With r2SCAN, we obtain for Pd₈Sn₃Pb (Pm, #6) a density of states within about 0.4 eV of the Fermi level of 0.351 states/eV per atom.
Calculations on ZnGeF6 (P-31c) with HSE06 (remark: doubtful) yield a hole mass (harmonic mean over directions) of 4.141 m_e.